First-principles data

* MnNb4Te8 (space group P63/mmc): r2SCAN+rVV10 electrons per atom (filled shells, Mn 3d) 5.5, band centre from the Fermi level (filled shells, Mn 3d) -3.52 eV, electrons per atom (filled shells, Nb 4d) 4.4, band centre from the Fermi level (filled shells, Nb 4d) -2.25 eV, electrons per atom (filled shells, Te 5s) 1.8, band centre from the Fermi level (filled shells, Te 5s) -11.47 eV
* BaFe2Cl8 (space group C2/c): r2SCAN+U+rVV10 electrons per atom (filled shells, Ba 5p) 6.0, band centre from the valence band top (filled shells, Ba 5p) -10.61 eV, electrons per atom (filled shells, Fe 3d) 5.8, band centre from the valence band top (filled shells, Fe 3d) -5.14 eV, electrons per atom (filled shells, Cl 3p) 5.6, band centre from the valence band top (filled shells, Cl 3p) -1.32 eV
* Hf$_4$CoNiP$_2$ (space group Pm, #6): r2SCAN electrons per atom (filled shells, P 3p) 3.8, band centre from the Fermi level (filled shells, P 3p) -4.58 eV
* Na$_2$InSbSe$_4$ (space group P2/m, #10): r2SCAN+rVV10 electrons per atom (filled shells, In 5s) 1.0, band centre from the valence band top (filled shells, In 5s) -6.17 eV, electrons per atom (filled shells, In 5p) 1.6, electrons per atom (filled shells, Sb 5s) 2.0, band centre from the valence band top (filled shells, Sb 5s) -7.98 eV, electrons per atom (filled shells, Sb 5p) 2.3
* EuScGe (space group I4/mmm, #139): r2SCAN electrons per atom (filled shells, Ge 4s) 1.4, band centre from the Fermi level (filled shells, Ge 4s) -8.09 eV, electrons per atom (filled shells, Ge 4p) 3.3, band centre from the Fermi level (filled shells, Ge 4p) -1.83 eV
* LaNiPtAl$_2$ (space group P4/nmm, #129): r2SCAN electrons per atom (filled shells, Pt 5d) 9.0, band centre from the Fermi level (filled shells, Pt 5d) -3.82 eV, electrons per atom (filled shells, Al 3p) 2.2, band centre from the Fermi level (filled shells, Al 3p) -3.08 eV
* fcc gold: r2SCAN electrons per atom (filled shells, Au 5d) 9.8, band centre from the Fermi level (filled shells, Au 5d) -4.28 eV
* SrPdV$_2$O$_8$ (space group P-3m1, #164): r2SCAN electrons per atom (filled shells, Pd 4d) 7.6, band centre from the valence band top (filled shells, Pd 4d) -3.96 eV, electrons per atom (filled shells, V 3d) 3.0, band centre from the valence band top (filled shells, V 3d) -3.11 eV, electrons per atom (filled shells, O 2p) 4.8, band centre from the valence band top (filled shells, O 2p) -2.29 eV
* C$_4$H$_9$NO$_2$S (space group P-1, #2): r2SCAN+rVV10 electrons per atom (filled shells, N 2p) 3.9, band centre from the valence band top (filled shells, N 2p) -7.62 eV, electrons per atom (filled shells, S 3p) 4.3, band centre from the valence band top (filled shells, S 3p) -2.13 eV
* Cs$_2$Sb$_4$O$_{11}$ (space group C2/m, #12): r2SCAN electrons per atom (filled shells, Cs 5p) 6.0, band centre from the valence band top (filled shells, Cs 5p) -5.72 eV, electrons per atom (filled shells, Sb 5s) 0.7, band centre from the valence band top (filled shells, Sb 5s) -7.82 eV, electrons per atom (filled shells, Sb 5p) 1.1, band centre from the valence band top (filled shells, Sb 5p) -4.26 eV
* C$_8$H$_{18}$Cu$_2$I$_2$N$_2$ (space group P2$_1$/c, #14): r2SCAN+rVV10 electrons per atom (filled shells, C 2p) 2.9, band centre from the valence band top (filled shells, C 2p) -6.49 eV, electrons per atom (filled shells, I 5p) 5.5, band centre from the valence band top (filled shells, I 5p) -2.74 eV
* Bi3TeO7 (space group C2221): r2SCAN electrons per atom (filled shells, Te 5p) 1.4, band centre from the Fermi level (filled shells, Te 5p) -7.07 eV, electrons per atom (filled shells, O 2p) 4.9, band centre from the Fermi level (filled shells, O 2p) -4.19 eV
* BaAg2SnSe4 (space group Ama2): r2SCAN+rVV10 electrons per atom (filled shells, Ag 4d) 9.8, band centre from the valence band top (filled shells, Ag 4d) -3.55 eV, electrons per atom (filled shells, Ba 5p) 6.0, band centre from the valence band top (filled shells, Ba 5p) -12.97 eV, electrons per atom (filled shells, Sn 5s) 1.3, band centre from the valence band top (filled shells, Sn 5s) -8.28 eV
* Zr$_2$CoNi$_3$Si$_4$ (space group P-4m2, #115): r2SCAN electrons per atom (filled shells, Si 3p) 3.0, band centre from the Fermi level (filled shells, Si 3p) -4.25 eV
* Sc$_{10}$Ge$_4$N$_3$ (space group I4/mmm, #139): r2SCAN electrons per atom (filled shells, N 2p) 4.2, band centre from the Fermi level (filled shells, N 2p) -4.90 eV
* Ba$_3$ScSb$_2$O$_9$ (space group P-3m1, #164): r2SCAN electrons per atom (filled shells, Ba 5p) 5.9, band centre from the Fermi level (filled shells, Ba 5p) -13.44 eV, electrons per atom (filled shells, Sc 3d) 1.2, band centre from the Fermi level (filled shells, Sc 3d) -5.38 eV, electrons per atom (filled shells, Sb 5s) 0.9, band centre from the Fermi level (filled shells, Sb 5s) -9.25 eV
* Cu$_5$AgAu$_2$ (space group Pbam, #55): r2SCAN electrons per atom (filled shells, Cu 3d) 9.8, band centre from the Fermi level (filled shells, Cu 3d) -2.64 eV, electrons per atom (filled shells, Ag 4d) 9.8, band centre from the Fermi level (filled shells, Ag 4d) -5.18 eV, electrons per atom (filled shells, Au 5d) 9.7, band centre from the Fermi level (filled shells, Au 5d) -5.09 eV
* MnNiSb2 (space group P-3m1): r2SCAN electrons per atom (filled shells, Mn 3d) 5.6, band centre from the Fermi level (filled shells, Mn 3d) -3.46 eV, electrons per atom (filled shells, Ni 3d) 8.9, band centre from the Fermi level (filled shells, Ni 3d) -2.37 eV, electrons per atom (filled shells, Sb 5s) 1.7, band centre from the Fermi level (filled shells, Sb 5s) -9.92 eV
* NaTa$_2$Si$_2$O$_8$(PO$_4$) (space group Cc, #9): r2SCAN electrons per atom (filled shells, Ta 5d) 2.3, band centre from the valence band top (filled shells, Ta 5d) -4.26 eV, electrons per atom (filled shells, Si 3p) 0.8, band centre from the valence band top (filled shells, Si 3p) -4.17 eV, electrons per atom (filled shells, P 3p) 1.0, band centre from the valence band top (filled shells, P 3p) -5.53 eV
* TaI$_2$Br$_2$ (space group Immm, #71): r2SCAN+rVV10 electrons per atom (filled shells, Ta 5d) 3.7, electrons per atom (filled shells, I 5p) 5.1, band centre from the valence band top (filled shells, I 5p) -2.48 eV, electrons per atom (filled shells, Br 4p) 5.3, band centre from the valence band top (filled shells, Br 4p) -2.61 eV
* Li$_3$P$_{11}$ (space group Cm, #8): r2SCAN electrons per atom (filled shells, P 3p) 3.5, band centre from the valence band top (filled shells, P 3p) -3.79 eV
* Ba$_7$H$_{12}$Cl$_2$ (space group P-6, #174): r2SCAN electrons per atom (filled shells, Ba 5p) 6.0, band centre from the valence band top (filled shells, Ba 5p) -11.41 eV, electrons per atom (filled shells, H 1s) 1.7, band centre from the valence band top (filled shells, H 1s) -0.74 eV, electrons per atom (filled shells, Cl 3p) 5.8, band centre from the valence band top (filled shells, Cl 3p) -3.03 eV
* Sn$_2$BiAs (space group R-3m, #166): r2SCAN+rVV10 electrons per atom (filled shells, Sn 5s) 1.6, band centre from the Fermi level (filled shells, Sn 5s) -6.79 eV, electrons per atom (filled shells, Sn 5p) 2.2, electrons per atom (filled shells, Bi 6s) 1.8, band centre from the Fermi level (filled shells, Bi 6s) -10.85 eV, electrons per atom (filled shells, Bi 6p) 3.2
* BaW2TeO9 (space group P21): r2SCAN electrons per atom (filled shells, Te 5p) 1.8, band centre from the valence band top (filled shells, Te 5p) -3.94 eV, electrons per atom (filled shells, O 2p) 4.9, band centre from the valence band top (filled shells, O 2p) -2.33 eV
* Sr$_2$ZnO$_2$Cl$_2$ (space group I4/mmm, #139): r2SCAN electrons per atom (filled shells, Zn 3d) 9.9, band centre from the valence band top (filled shells, Zn 3d) -6.22 eV, electrons per atom (filled shells, O 2p) 5.4, band centre from the valence band top (filled shells, O 2p) -3.02 eV, electrons per atom (filled shells, Cl 3p) 5.7, band centre from the valence band top (filled shells, Cl 3p) -4.53 eV
* La3Ir3Si (space group C2/m): r2SCAN electrons per atom (filled shells, Si 3p) 2.7, band centre from the Fermi level (filled shells, Si 3p) -3.92 eV
* BaIn$_4$Ga$_3$ (space group P4/mmm, #123): r2SCAN electrons per atom (filled shells, Ba 5p) 5.9, band centre from the Fermi level (filled shells, Ba 5p) -14.32 eV, electrons per atom (filled shells, In 5s) 1.1, band centre from the Fermi level (filled shells, In 5s) -5.53 eV, electrons per atom (filled shells, In 5p) 1.9, band centre from the Fermi level (filled shells, In 5p) -3.68 eV
* CsBaHgF6 (space group Imma): r2SCAN electrons per atom (filled shells, F 2p) 5.7, band centre from the valence band top (filled shells, F 2p) -1.82 eV
* MoMn2P (space group Cmcm): r2SCAN electrons per atom (filled shells, Mo 4d) 5.5, band centre from the Fermi level (filled shells, Mo 4d) -2.56 eV, electrons per atom (filled shells, Mn 3d) 5.8, band centre from the Fermi level (filled shells, Mn 3d) -2.47 eV, electrons per atom (filled shells, P 3p) 3.8, band centre from the Fermi level (filled shells, P 3p) -5.46 eV
* Y$_3$Rh$_9$Sn$_3$B$_2$ (space group P-62m, #189): r2SCAN electrons per atom (filled shells, Sn 5p) 2.7, band centre from the Fermi level (filled shells, Sn 5p) -3.77 eV, electrons per atom (filled shells, B 2p) 2.4, band centre from the Fermi level (filled shells, B 2p) -3.97 eV
* Sr2CuAu3Ga4 (space group P-4m2): r2SCAN electrons per atom (filled shells, Ga 4p) 2.5, band centre from the Fermi level (filled shells, Ga 4p) -2.87 eV
* Ag$_5$SF$_2$ (space group Cm, #8): r2SCAN electrons per atom (filled shells, Ag 4d) 9.8, band centre from the Fermi level (filled shells, Ag 4d) -3.90 eV, electrons per atom (filled shells, S 3p) 4.7, band centre from the Fermi level (filled shells, S 3p) -3.53 eV, electrons per atom (filled shells, F 2p) 5.7, band centre from the Fermi level (filled shells, F 2p) -4.86 eV